First-principles data

We ran PET-MAD-S 1.6 (machine-learned potential) on HfNbZr2Ti2N6 [Amm2] and found that its formation energy from the elements is -1.80 eV atom⁻¹.
We ran rSCAN on NbAl (11-20) [No. 187] (10.3 Å thick) (remark: doubtful) and found that its electronic DOS in a window of about ±0.2 eV centered on the Fermi energy is 0.735 states/eV per atom.
We ran revPBE+D3 on GeSi2N4 (010) [No. 11] (5.9 Å thick) and found that its electron affinity (EA) is 4.32 eV.
When an Au_Mg center (site 2 of 2) in Mg2GeSiO6 [No. 146] (1 out of 8) is calculated with DFT (PBEsol), the unit-cell edge length a is 4.890 angstrom, the c is 13.85 angstrom, the ⟨dNN⟩ (dopant site, 6-fold coordination) is 2.264 angstrom and the lattice volume change on a per-atom basis is 2.788 %.